Computed values

[r2SCAN meta-GGA] La2Mn2Si2O in P4_2/nmc, no. 137: crystallographic density D_x = 5.46 g cm⁻³, cohesion energy = 5.03 eV/atom, N(E_F) = 0.579 per eV per atom
[r2SCAN meta-GGA] BaMgGeO4 in I-4, no. 82: crystallographic density D_x = 4.33 g cm⁻³, energy relative to competing phases = 85 meV per atom, cohesion energy = 5.28 eV/atom
[r2SCAN meta-GGA] cubic KCoF3: crystallographic density D_x = 3.87 g cm⁻³, energy relative to competing phases = -47 meV per atom, cohesion energy = 4.26 eV/atom [experimental value: density = 3.82 g/cm³ (perovskite)]
[r2SCAN meta-GGA] Mn2AsP in R3m, no. 160: crystallographic density D_x = 4.26 g cm⁻³, energy relative to competing phases = 308 meV per atom, cohesion energy = 3.37 eV/atom, N(E_F) = 0.45 per eV per atom
[r2SCAN meta-GGA] Mg2NiCo2Se5 in P-4m2, no. 115: crystallographic density D_x = 4.52 g cm⁻³, energy relative to competing phases = 56 meV per atom, cohesion energy = 3.74 eV/atom, N(E_F) = 0.18 per eV per atom
[r2SCAN meta-GGA] Ba2MgO2Cl2 in I4/mmm, no. 139: crystallographic density D_x = 4.67 g cm⁻³, energy relative to competing phases = 52 meV per atom, cohesion energy = 4.90 eV/atom
[r2SCAN meta-GGA] SrFe2As2 in I4/mmm, no. 139: crystallographic density D_x = 5.80 g cm⁻³, cohesion energy = 4.02 eV/atom, N(E_F) = 0.083 per eV per atom [experimental value: density = 6.098 g/cm³ (ThCr2Si2 type, single crystal, 250 K, single-crystal x-ray diffraction)]
[r2SCAN meta-GGA] CuCo3SnSe5 in P-4m2: crystallographic density D_x = 5.44 g cm⁻³, energy relative to competing phases = 96 meV per atom, cohesion energy = 3.65 eV/atom, N(E_F) = 0.37 per eV per atom
[r2SCAN meta-GGA] LaMn2O6 in P-31m, no. 162: crystallographic density D_x = 5.26 g cm⁻³, energy relative to competing phases = 38 meV per atom, cohesion energy = 5.46 eV/atom, N(E_F) = 0.48 per eV per atom
[r2SCAN meta-GGA] Zn2NiCo2Se5 in P-4m2: crystallographic density D_x = 5.48 g cm⁻³, energy relative to competing phases = 38 meV per atom, cohesion energy = 3.47 eV/atom, N(E_F) = 0.21 per eV per atom
[r2SCAN+U] 2H-CuFeO2 in P6_3/mmc, no. 194: crystallographic density D_x = 5.50 g cm⁻³, energy relative to competing phases = 10 meV per atom [experimental value: CuFeO2 (delafossite, R-3m): density = 5.41 g/cm³ (natural mineral)]
[r2SCAN meta-GGA] Mn7NiSn in P3m1, no. 156: crystallographic density D_x = 6.96 g cm⁻³, energy relative to competing phases = 37 meV per atom, cohesion energy = 3.44 eV/atom, N(E_F) = 0.63 per eV per atom
[DFT (PBE)] half-Heusler MnNiAs: crystallographic density D_x = 7.00 g cm⁻³, energy relative to competing phases = 24 meV per atom, cohesion energy = 4.09 eV/atom, N(E_F) = 0.28 per eV per atom
[r2SCAN meta-GGA] diaspore (AlO(OH)) in Pnma: crystallographic density D_x = 3.38 g cm⁻³, energy relative to competing phases = -22 meV per atom, cohesion energy = 5.40 eV/atom [experimental value: density = 3400 kg/m³ (diaspore, α, 298 K)]
[r2SCAN meta-GGA] Co5Si2 in C2/m, no. 12: crystallographic density D_x = 7.80 g cm⁻³, energy relative to competing phases = 24 meV per atom, cohesion energy = 4.96 eV/atom, N(E_F) = 0.46 per eV per atom
[r2SCAN meta-GGA] KCuCoS2 in I-4m2, no. 119: crystallographic density D_x = 3.83 g cm⁻³, energy relative to competing phases = -6 meV per atom, cohesion energy = 3.82 eV/atom
[r2SCAN meta-GGA] BaSrAl2O5 in P4/mmm, no. 123: crystallographic density D_x = 5.30 g cm⁻³, energy relative to competing phases = 142 meV per atom, cohesion energy = 5.91 eV/atom
[r2SCAN meta-GGA] Cr2O in C222, no. 21: crystallographic density D_x = 5.58 g cm⁻³, energy relative to competing phases = 232 meV per atom, cohesion energy = 4.38 eV/atom
[r2SCAN meta-GGA] HfRuP in P-62m, no. 189: crystallographic density D_x = 11.55 g cm⁻³, cohesion energy = 6.49 eV/atom, N(E_F) = 0.699 per eV per atom
[r2SCAN meta-GGA] Fe2TiSi in Fm-3m, no. 225: crystallographic density D_x = 6.93 g cm⁻³, energy relative to competing phases = -37 meV per atom, cohesion energy = 5.20 eV/atom
[r2SCAN meta-GGA] Heusler TiMnCo2: crystallographic density D_x = 7.33 g cm⁻³, energy relative to competing phases = -27 meV per atom, cohesion energy = 4.72 eV/atom, N(E_F) = 0.36 per eV per atom
[r2SCAN meta-GGA] Mn6NiZnSn in Cm: crystallographic density D_x = 7.23 g cm⁻³, energy relative to competing phases = 45 meV per atom, cohesion energy = 3.27 eV/atom, N(E_F) = 0.45 per eV per atom
[r2SCAN+U] LiNbO3-type FeGaO3 in R3c: crystallographic density D_x = 5.81 g cm⁻³, energy relative to competing phases = 28 meV per atom [experimental value: FeGaO3 (orthorhombic, Pna21): density = 5.53 g/cm³ (single crystal, X-ray density, Ga(2-x)Fe(x)O3 with x near 1, X-ray diffraction)]
[r2SCAN meta-GGA] Nd2CrO4 in I4/mmm, no. 139: crystallographic density D_x = 6.88 g cm⁻³
[r2SCAN meta-GGA] Li2ThO3 in Immm, no. 71: crystallographic density D_x = 7.35 g cm⁻³, cohesion energy = 5.79 eV/atom
[r2SCAN+U+rVV10] Cs2MnCl6 in Fm-3m, no. 225: crystallographic density D_x = 3.44 g cm⁻³, energy relative to competing phases = -50 meV per atom
[r2SCAN meta-GGA] LaCoO2F in Pnma: crystallographic density D_x = 6.45 g cm⁻³, cohesion energy = 5.85 eV/atom
[r2SCAN meta-GGA] CeNiP in P6_3/mmc, no. 194: crystallographic density D_x = 7.08 g cm⁻³, energy relative to competing phases = 7 meV per atom, cohesion energy = 5.27 eV/atom, N(E_F) = 0.74 per eV per atom
[r2SCAN meta-GGA] Ac2Co15Br2 in P-3, no. 147: crystallographic density D_x = 7.58 g cm⁻³, energy relative to competing phases = 77 meV per atom, cohesion energy = 4.51 eV/atom, N(E_F) = 0.63 per eV per atom
[r2SCAN meta-GGA] NiFeN in P4/mmm: crystallographic density D_x = 7.31 g cm⁻³, energy relative to competing phases = 92 meV per atom, cohesion energy = 4.73 eV/atom, N(E_F) = 0.58 per eV per atom
[r2SCAN meta-GGA] orthorhombic MnP in Pnma, no. 62: crystallographic density D_x = 5.78 g cm⁻³, energy relative to competing phases = -54 meV per atom, cohesion energy = 3.87 eV/atom, N(E_F) = 0.47 per eV per atom [experimental value: density = 5.776 g/cm³ (X-ray)]
[DFT (PBE)] Mn5Ni8Cu3Ga4 in I4mm: crystallographic density D_x = 8.23 g cm⁻³, energy relative to competing phases = 29 meV per atom, cohesion energy = 4.13 eV/atom, N(E_F) = 0.47 per eV per atom